Simulation summary

According to HSE06 on r2SCAN geometries, an O atom (bonded to 1 In and 2 Ga at 1.85 to 2.18 Å) in amorphous InGaZnO4 with a low mass density of 5.24 g cm⁻³ (defect-free, quenched sample 3) (remark: such values missed their lab check; a learned potential made the glass) has a ¹⁷O quadrupole coupling C_Q (eQV_zz/h) of 4.52 MHz.